Simulation summary

compound	symmetry	system	functional	remark	ionisation energy [eV]
M-type YTaO4	-	(010) facet, 16.6-Å-thick slab	GGA-PBE	-	7.1
CdMnTe2	P3m1, trigonal	(11-20) facet, 6.8-Å-thick slab	GGA-PBE	not the ground state	4.8